compound  space group  system  functional  remark  result  expt.
Ga₂In₂SSe₃  Pm  -  DFT-LDA  doubtful: it includes the strain energy of another functional's geometry  formation energy -0.53 eV/atom  -
NbY₄N₅  I4  (110) slab, 15.8 Å thin film  MS-PBEl  doubtful: it includes the strain energy of another functional's geometry  surface energy 1.63 J/m2  -
NiLaO₆I  P312  (112̄0) slab, 10.4 Å thin film  DFT-LDA  -  net magnetic moment 0.11 μB/atom  -
Cd₂GeAs₄  Pnma  Au_Cd center, 1/8 substitution  DFT (r2SCAN)  -  substitution energy 0.72 eV  -
alpha-tungstia  P4/ncc  Ni_W center, dopant: Ni, 12.5%  r2SCAN+rVV10  -  net spin moment of the cell 2 μB  -
ZnCaBaP₂  Cmc2₁  -  optB88-vdW  -  computed band gap 0.66 eV  -
Sr₅N₂S₂  C2/m  (010) slab, 7.3 Å thin film  hybrid DFT (HSE06)  -  computed smallest direct gap 1.361 eV  -
CdSnS2  P4/mmm  -  HISS  -  density of states within about 0.4 eV of the Fermi level 0.095 states/eV per atom  -
MnPt5  C2/m  -  LDA (VWN)  not the ground state  net magnetic moment 0.69 μB/atom  -
SrZnO2  P3121  (10-10) surface, 11.4 Å film  r2SCAN+D3(BJ)  -  surface energy 1.25 J/m2  -
NbSi₄C₅  I4̄m2  C_Si× center (site 2 of 2), 50-site supercell  GFN1-xTB (tight binding)  -  density of states within about 0.4 eV of the Fermi level 0.342 states/eV per atom  -
SnSi3O8  P-4m2  -  MACE-MPA-0 (machine-learned potential)  -  highest zone-centre vibration of the computed cell 1179 cm⁻¹  -
In3GaPSb3  R3m  neutral Ga interstitial, 32-atom cell  r2SCAN+SOC  -  density of states within about 0.4 eV of the Fermi level 0.147 states/eV per atom  -
Sr-åkermanite (distrontium magnesium disilicate)  -  Ca_Mg center, 1/4 substitution  hybrid DFT (HSE06)  -  lattice constant a 8.102 Å; lattice constant c 5.191 Å; mean distance from the doped site to its 4 nearest neighbours 2.177 Å; change in volume per atom 2.358 %  -
GaIn₅As₃Sb₃  Cm  V_As× center (site 1 of 3), 36-site supercell  DFT (PBEsol)  -  mean outward shift of the defect site's first shell of neighbours -0.311 Å; largest shift of a host atom 0.938 Å  -
SnZrHf₂O₈  P4̄2m  -  hybrid DFT (HSE06)  -  computed band gap 5.73 eV  -
CoPd8  I4/mmm  -  PET-OMat-S (machine-learned potential)  -  bulk modulus 158 GPa  -
Zn₄Cd₃Te₇  R3m  -  DFT (r2SCAN)  -  computed widest gap near the Fermi level 1.265 eV; computed gap between filled and empty levels 1.265 eV  -
inverse spinel nickel gallium oxide  Imma  F_O center (next to 3 Ga and 1 Ni), 1/16 substitution  DFT (PBEsol)  not the ground state; doubtful: the moment doesn't fit the electron count, so bands are partly filled on this k-mesh  net spin moment of the cell 7.292 μB; largest spin moment on one atom 1.488 μB  -
Sr3Nb4O12  Im-3  neutral Sr-on-Nb antisite, 38-atom cell, from the pure elements  DFT (PBEsol)  -  formation energy 1.47 eV  -
thallium monofluoride  Pmmn  -  hybrid DFT (HSE06)  -  formation energy -1.77 eV/atom  TlF (Pbcm): formation enthalpy -324.7 kJ/mol (298 K)
InAu₄Pd  C2/m  (100) slab, 13.0 Å thin film  hybrid DFT (HSE06)  -  computed band gap 0.00 eV  -
Ba5Ga2Al3Sn  P-6m2  neutral Sn vacancy, 44-atom cell, from the pure elements  DFT (r2SCAN)  -  formation energy 2.37 eV  -
SnFr₂I₄  I4/mmm  (100) slab, 9.2 Å thin film  hybrid DFT (HSE06)  -  mean distance to the nearest neighbour 3.342 Å; distance between the film's outermost nuclei 6.389 Å; shortest distance between two atoms 3.008 Å  -
LuLi₂KSb₂  C2/m  -  DFT (r2SCAN)  doubtful  mean electron effective mass 0.58 m_e  -
Zn₂AuBaGe  I4mm  V_Zn× center, 25-site supercell  DFT (r2SCAN)  -  density of states within about 0.4 eV of the Fermi level 0.346 states/eV per atom  -
VSiC₂  P3m1  Vac_C× center (site 4 of 6), 48-atom simulation cell, with respect to the elemental phases  DFT (r2SCAN)  -  formation energy 2.60 eV  -
mercury(II) selenide  Pnma  two-dimensional (2D) nanosheet, number of layers: 2  rev-vdW-DF2  -  hole mass (harmonic mean over directions) 0.193 m_e  -
C15 TaV2  Fd-3m  Hf substituting for Ta, 1 in 8  DFT (r2SCAN)  -  substitution energy 0.64 eV  -
Pd₅Pt  P6̄m2  Cd_Pd center (site 2 of 3), 1/45 substitution  DFT (r2SCAN)  -  substitution energy -1.32 eV  -
Mn2Fe5Co  R3m  -  DFT (r2SCAN)  -  lowest optical phonon at the zone centre (negative if imaginary) 79.94 cm⁻¹  -
NbLiTe₂  P6₃/mmc  Nb-site vanadium, 1/8 substitution  SevenNet-l3i5 (machine-learned potential)  -  substitution energy 0.56 eV  -